DFT results

YInO₃ [Cm, monoclinic] / DFT-r2SCAN / average nearest-neighbor distance around Y (CN = 6) 2.304 angstrom / average nearest-neighbor distance around In (CN = 6) 2.231 angstrom
YIn₂Cu₃O₆ [C2/m, monoclinic] / DFT-r2SCAN / average nearest-neighbor distance around Y (CN = 6) 2.278 angstrom / average nearest-neighbor distance around In (CN = 6) 2.190 angstrom
Y2GaCu3O6 [C2/m] / DFT-HSE06 / average nearest-neighbor distance around Y (CN = 6) 2.269 angstrom / average nearest-neighbor distance around Ga (CN = 6) 2.031 angstrom
LaYMo₂N₆ [Pm, monoclinic] / DFT-HSE06 / average nearest-neighbor distance around Y (CN = 6) 2.396 angstrom / average nearest-neighbor distance around La (CN = 6) 2.473 angstrom